Simulation summary

Formula  Space group  System  Method  Remark  Change of the net moment by a vacancy [μB]
ErPd3Zn2  P63/mmc  neutral Zn vacancy  r2SCAN meta-GGA  4f moments left out  0.00
Na2AlRhO4  C2/m  neutral O vacancy  r2SCAN meta-GGA  -  0.00
cubic Hf2Rh3In2  Pn-3m  neutral vacant hafnium site  r2SCAN meta-GGA  -  0.00
rhombohedral CuGeAsSe  R3m  neutral vacant selenium site  r2SCAN meta-GGA  -  0.00